First-principles data

compound & space group & case & functional & calculated electronic band gap [eV] & experimental value \\
\hline
TiNi2Pd & P4/mmm & - & r2SCAN meta-GGA & 0.00 & - \\
rhombohedral Hg4Se5Zn & R-3m & - & HSE06 hybrid DFT & 0.00 & - \\
cubic GaRu3 & Pm-3m & cell parameters taken from Fe3Ga & HSE06 hybrid DFT & 0.00 & - \\
monoclinic C14H8S2 & P21/c & under 8 GPa pressure & MGGAC & 2.26 & - \\
monoclinic AlGe2Mo2Ni3W & Pm & - & r2SCAN meta-GGA & 0.00 & - \\
AuAlTiSe4 & I-4 & - & DFT-LDA & 0.64 & - \\
hexagonal Ge3Pd2 & P63/mmc & - & DFT (PBEsol) & 0.00 & - \\
orthorhombic ZrS3 (zirconium trisulphide) & Cmcm & uniaxially strained by +1.5% along [001], zero transverse strain & HSE06+D3 & 1.98 & unstrained ZrS3 (monoclinic, P21/m): optical gap = 2.17 eV (single crystal, optical transmission) \\
trigonal Ag2Al6CoRu & P3m1 & biaxially strained by -3.6% in the (10-10) plane & DFT-LDA & 0.00 & - \\
orthorhombic Cd2MgSe3 & Immm & - & DFT (PBEsol) & 0.00 & - \\
cubic CoPt7 & Fm-3m & biaxially strained by +1% in the (001) plane & DFT-LDA & 0.00 & - \\
hexagonal CuNb6P2 & P-62m & cell parameters taken from Zr6CuP2 & PBEsol+DMFT & 0.00 & - \\
Ba2OTe & P4/nmm & -3% biaxial strain in the (001) plane, other dimensions held & HSE06 hybrid DFT & 2.54 & unstrained Ba2OTe (P4/nmm): optical gap = 3.0 eV (approximate value) \\
monoclinic Ag2O4SiZn & Pc & biaxially strained by +0.8% in the (001) plane & r2SCAN meta-GGA & 1.01 & - \\
tetragonal Au8NbTi & P4/m & - & HSE06 hybrid DFT & 0.00 & - \\
hexagonal Co6MnV & P-6m2 & - & WC & 0.00 & - \\